Q: What does vdW-DF-cx give for LaAgW2O8 (lanthanum silver tungsten oxide) (space group C2/m)?
A: The enthalpy of formation is -2.43 eV atom⁻¹.